| formula | theory | remark | result |
|---|---|---|---|
| Nb(110) on TaAs<sub>2</sub>(20-1) | r2SCAN+rVV10 | - | work per unit area to separate the interface into two free surfaces 4.51 J/m²; minimum atom–atom distance between film and substrate 2.61 Å; work function difference (Nb minus TaAs<sub>2</sub>) -0.507 eV |
| Zr(10-11) on PtSb(10-11), fit 4 | r2SCAN+rVV10 | - | work per unit area to separate the interface into two free surfaces 3.81 J/m²; minimum atom–atom distance between film and substrate 2.55 Å; work function difference (Zr minus PtSb) -0.993 eV |
| Fm-3m NaCl(100) on Im-3 IrP3(110), fit 3 | r2SCAN+rVV10 | - | work per unit area to separate the interface into two free surfaces 0.461 J/m²; minimum atom–atom distance between film and substrate 2.44 Å; interface dipole potential -1.30 eV |
| Fm-3m NaCl(110) on R-3 CaSnO3(01-12), fit 4 | r2SCAN+rVV10 | - | work per unit area to separate the interface into two free surfaces 0.844 J/m²; minimum atom–atom distance between film and substrate 2.24 Å; interface dipole potential 0.129 eV |
| trigonal SiO<sub>2</sub>(01-11) on hexagonal CdSe(11-20) | r2SCAN+rVV10 | - | work per unit area to separate the interface into two free surfaces 0.171 J/m²; minimum atom–atom distance between film and substrate 2.08 Å; interface dipole potential 0.102 eV |
| cubic SrZrO<sub>3</sub>(110) on tetragonal HfO<sub>2</sub>(100) | r2SCAN+rVV10 | - | work per unit area to separate the interface into two free surfaces 2.02 J/m²; minimum atom–atom distance between film and substrate 2.00 Å; interface dipole potential 0.0401 eV |
| SnF<sub>4</sub>(001) on MgSe<sub>2</sub>(100) | r2SCAN+rVV10 | - | work per unit area to separate the interface into two free surfaces 0.520 J/m²; minimum atom–atom distance between film and substrate 1.95 Å; interface dipole potential 2.01 eV |
| cubic CdS(110) on Ba<sub>3</sub>P<sub>4</sub>(110) | r2SCAN+rVV10 | - | work per unit area to separate the interface into two free surfaces 0.672 J/m²; minimum atom–atom distance between film and substrate 2.50 Å; interface dipole potential 1.38 eV |
| KF(100) on hexagonal GaN(10-10), fit 2 | r2SCAN+rVV10 | - | work per unit area to separate the interface into two free surfaces 0.625 J/m²; minimum atom–atom distance between film and substrate 2.00 Å; interface dipole potential -2.92 eV |
| Ag<sub>3</sub>Sn(100) on AgAlO<sub>2</sub>(11-20) | r2SCAN+rVV10 | this method failed a lab check: work of separation | work per unit area to separate the interface into two free surfaces 0.979 J/m² |
| KF(100) on LiBr(100) | r2SCAN+rVV10 | - | work per unit area to separate the interface into two free surfaces 0.311 J/m²; minimum atom–atom distance between film and substrate 2.86 Å; interface dipole potential -1.78 eV |
| Ti<sub>3</sub>Al(20-21) on NaBr(110), fit 3 | r2SCAN+rVV10 | this method failed a lab check: work of separation | work per unit area to separate the interface into two free surfaces 0.684 J/m² |
| MgWO<sub>4</sub>(110) on InP(110) | r2SCAN+rVV10 | - | work per unit area to separate the interface into two free surfaces 0.457 J/m²; minimum atom–atom distance between film and substrate 2.15 Å; interface dipole potential -0.267 eV |
| NbSi<sub>2</sub>(10-10) on BAs(110) | r2SCAN+rVV10 | this method failed a lab check: work of separation | work per unit area to separate the interface into two free surfaces 2.52 J/m² |
| V<sub>2</sub>O<sub>5</sub>(001) on MgCl<sub>2</sub>(0001) | r2SCAN+rVV10 | - | work per unit area to separate the interface into two free surfaces 0.151 J/m²; minimum atom–atom distance between film and substrate 3.13 Å; interface dipole potential 0.0138 eV |
| cubic CdS(110) on LaYO<sub>3</sub>(001), fit 2 | r2SCAN+rVV10 | - | work per unit area to separate the interface into two free surfaces 1.25 J/m²; minimum atom–atom distance between film and substrate 2.17 Å |